Simulation summary

Within r²SCAN+rVV10, C3GePb4 [Amm2, #38] (remark: doubtful: it includes the strain energy of another functional's geometry) is found to have a formation energy of 1.27 eV per atom.